First-principles data

With PET-MAD (a learned potential), we obtain for a Σ17(530) grain boundary in Cu with C in hole 1 and C in hole 3, in a 2-fold cell a segregation energy per defect of -0.631 eV, a GB energy of 0.635 J/m2 and an excess volume of 0.363 angstrom.
With PET-MAD (a learned potential), we obtain for a Σ3(112) Mo bicrystal with S inserted at grain-boundary interstitial site 2 (2× supercell) a segregation energy per defect of 0.334 eV, a GB energy of 0.804 J/m2 and an excess volume of 0.672 angstrom.
With PET-MAD (a learned potential), we obtain for a (10-11) Ru GB with C solute occupying the substitutional site with more free volume a segregation energy per defect of 0.207 eV, a GB energy of 0.65 J/m2 and an excess volume of 0.610 angstrom.
With PET-OMATPES (a learned potential, grain ang: 16, relaxed ang: 11), we obtain for Co Σ11(113) with B_i at GB site 1 and B_Co at the loose GB site a segregation energy per defect of -1.13 eV, a GB energy of -2.97 J/m2 and an excess volume of 1.05 angstrom.
With PET-MAD (a learned potential), we obtain for a Σ27(115) grain boundary in Rh with S in hole 1 and F in hole 2 a segregation energy per defect of -1.49 eV, a GB energy of -1.28 J/m2 and an excess volume of 1.21 angstrom.
With DFT (r2SCAN), we obtain for a Σ17(530) grain boundary in Mo with O in hole 1 a segregation energy per defect of -2.34 eV, a GB energy of 0.776 J/m2, an excess volume of 0.435 angstrom and a RA product of 1.013 fΩ m².
With PET-MAD (a learned potential), we obtain for the ruthenium (11-22) grain boundary containing interstitial sulfur (site 1) and interstitial carbon (site 2) a segregation energy per defect of -0.511 eV, a GB energy of -0.155 J/m2 and an excess volume of 0.918 angstrom.
With PET-MAD (a learned potential), we obtain for a (20-21) grain boundary in Ru with S for its tight atom a segregation energy per defect of -0.162 eV, a GB energy of 0.716 J/m2 and an excess volume of 0.584 angstrom.
With PET-MAD (a learned potential), we obtain for a (20-23) grain boundary in Ru with interstitial O at sites 1 and 3 and substitutional O at the loose site a segregation energy per defect of -1.50 eV, a GB energy of -0.871 J/m2 and an excess volume of 1.07 angstrom.
With PET-MAD (a learned potential), we obtain for a (10-13) grain boundary in ruthenium where O occupies void 1 and S replaces the host atom at the compressed site a segregation energy per defect of -0.705 eV, a GB energy of -0.391 J/m2 and an excess volume of 0.988 angstrom.
With PET-MAD (a learned potential), we obtain for a Σ = 3 (111) boundary in iridium with C_Ir at the site of small free volume a segregation energy per defect of -1.07 eV, a GB energy of -2.61 J/m2 and an excess volume of 1.22 angstrom.
Calculations on the Cl-doped W Σ13(510) boundary (dopant on the loose substitutional site) with PET-MAD (a learned potential) yield a segregation energy per defect of -3.00 eV and an excess volume of 1.16 angstrom.
Calculations on the S–O co-doped Σ13(510) boundary of molybdenum (S in interstice 1, O in interstice 2) with PET-MAD (a learned potential) yield a segregation energy per defect of -2.61 eV, a GB energy of -1.62 J/m2 and an excess volume of 0.688 angstrom.
With PET-MAD (a learned potential), we obtain for a Σ13(510) grain boundary in Cu with S in hole 1 and its tight atom taken out, in a 2-fold cell a segregation energy per defect of -0.771 eV and an excess volume of 0.472 angstrom.
Calculations on a Σ3(112) grain boundary in Cu with H in hole 1 and Si for its tight atom with r²SCAN (our DFT code, relaxing) yield a segregation energy per defect of 0.0336 eV, a GB energy of 0.742 J/m2, an excess volume of 1.13 angstrom and a RA product of 0.5131 fΩ m².
With PET-MAD (a learned potential), we obtain for a Σ5(310) grain boundary in W with B at interstitial site 1 (3-fold supercell) a segregation energy per defect of -4.01 eV and an excess volume of 0.387 angstrom.
With PET-MAD (a learned potential), we obtain for a Σ7(123) grain boundary in Mo (structure 2) with C at interstitial site 2 a segregation energy per defect of -1.49 eV and an excess volume of 0.294 angstrom.
Calculations on a Σ7(123) grain boundary in Mo with C in hole 1 and C in hole 3 and S for its tight atom with PET-MAD (a learned potential) yield a segregation energy per defect of -1.51 eV and an excess volume of 1.17 angstrom.
With r²SCAN (VASP, on a learned potential's structure, coarse mesh), we obtain for a (21-30) grain boundary in Ru, second form, with its tight atom taken out a segregation energy per defect of -0.92 eV and a GB energy of 2.84 J/m2.
Calculations on W Σ3(111) GB + H (interstitial, site 1) with PET-MAD (a learned potential) yield a segregation energy per defect of -0.965 eV, a GB energy of 1.47 J/m2 and an excess volume of 0.406 angstrom.
With PET-MAD (a learned potential), we obtain for a Σ5(310) boundary in molybdenum with C in interstice 1, O in interstice 3 and another C replacing the tightly packed host atom a segregation energy per defect of -1.71 eV and an excess volume of 1.27 angstrom.
Calculations on the Σ19(331) GB of Cu with O_i (site 1) + O_i (site 2) with PET-MAD (a learned potential) yield a segregation energy per defect of -0.94 eV, a GB energy of -1.25 J/m2 and an excess volume of 1.24 angstrom.
Calculations on a Σ9(221) grain boundary in Cu with its roomy atom taken out with LDA (Quantum ESPRESSO, on a learned potential's structure) yield a segregation energy per defect of -1.17 eV and a GB energy of 1.04 J/m2.
With PET-MAD (a learned potential), we obtain for a Σ27(115) grain boundary in Cu with O in hole 1 and S for its roomy atom, in a 2-fold cell a segregation energy per defect of -0.824 eV, a GB energy of -0.0179 J/m2 and an excess volume of 1.08 angstrom.